First-principles data

Experiment gives Rh2O3 (phase not stated) a formation enthalpy of -91.5 kcal/mol (298 K). Within r2SCAN+rVV10//rev-vdW-DF2, rhodium(III) oxide(II) (remark: not checked against measurements) is found to have a formation energy of -0.95 eV per atom.

Within transition-state theory on optB88-vdW//r2SCAN+rVV10, the reaction C4H12NSi* + H2O → C4H13NOSi + H* at a full inhibitor layer of bis(dimethylamino)dimethylsilane (bound by SiMe2(NMe2)2 + H* → SiC4H12N* + C2H7N; 3.1 per nm²) on non-crystalline Ta2O5 with 4.7 surface OH groups per square nanometer (surface cell area 1.27 nm², p = 10 Pa) (remark: r2SCAN+rVV10 missed its lab check on layers' densities and losses; a higher saddle may lie on the way; one patch of a glass that a learned potential made; the loss may only thin the layer; the slab has a lower form; with estimated vibrations) is found to have a log10 of the net rate per site in s⁻¹, ignoring competing reactions (150 °C) of -12.4, a log10 of the net rate per site in s⁻¹, ignoring competing reactions (250 °C) of -10.0, a log10 of the net rate per site in s⁻¹, ignoring competing reactions (350 °C) of -8.4 and a log10 of the net rate per site in s⁻¹, ignoring competing reactions (450 °C) of -7.2.

Within harmonic transition-state theory on RPBE//rev-vdW-DF2, Al–acac bond scission (Al(acac)I2* → AlI2* + acac*) over Al/Co-terminated CoAl(110) (acac: acetylacetonate) (remark: the program warned about an electronic state; the barrier may be far too high, as the path may not begin at the reactant's lowest pose) is found to have a log10 of the reaction probability per collision from the gas (300 °C) of -12.7.

the formation of [YCl2(H2O)6]⁺ from [YCl(H2O)7]²⁺ and Cl⁻ in water with loss of H2O was studied in PBE0-D3(BJ)/SMD//B3LYP-D4 with no outer waters (remark: the same calculation in ωB97M-V/SMD missed its lab check; the method's mean absolute error on like measurements is 8.8 log units), where its log10 of the binding constant at 25 °C equals 5.6.

the gas-phase reaction Si(CH3)3(OC(CH3)(CHC(CH3)(O))) → Si(CH3)3(OH) + CH3C(O)CHCCH2 was studied in RPBE//PBE0-D3(BJ) (remark: the same calculation in ωB97M-V missed its lab check on main-group barriers), where its activation enthalpy at 298 K (one step) equals 282.6 kJ/mol.

An In atom (bonded to 6 O; 2.80 Å from the defect) at interstitial H (charge +1; as a hydroxyl; nearest metals Zn at 2.3 Å, In at 2.6 Å, In at 2.8 Å, Ga at 2.8 Å and Zn at 3.3 Å) in amorphous In-Ga-Zn oxide (In:Ga:Zn = 1:1:2) was studied in HSE06 on r2SCAN geometries (remark: such values missed their lab check, which had only other elements; a learned potential made the glass), where its quadrupole coupling C_Q of ¹¹⁵In equals 312 MHz.

An ordered monolayer of the carboxylic acid C9H18O2 (R-COOH → RCOO* + ½ H2, R = octyl) on clean Co(0001) (4.76 × 10¹⁴ molecules/cm², 1 per cell) was studied in optB88-vdW on rev-vdW-DF2 geometries (remark: this kind of calculation missed its lab check; such changes were mostly too negative; noisy by about 0.05 eV), where its change in work function on coating equals -1.61 eV.

One triplet O2 molecule in amorphous Si2N2O (at one cell's bottleneck, in a ring of 6 Si, 5 N and 1 O atoms, centred 1.85 Å from the nearest atom of the undisturbed glass, closest contact O to N 2.36 Å, at the transition state) was studied in r2SCAN+rVV10 (remark: a learned potential made the glass; the search can miss sites where the gas takes an electron or reacts; for the intact gas, which may also react with the glass), where its Bader charge of the molecule equals -0.23 e, its share of the free molecule's spin that stays on it equals 0.89, its bond length in the molecule equals 1.240 Å, its largest displacement of an atom of the glass equals 0.48 Å and its strain energy of the glass equals 1.11 eV.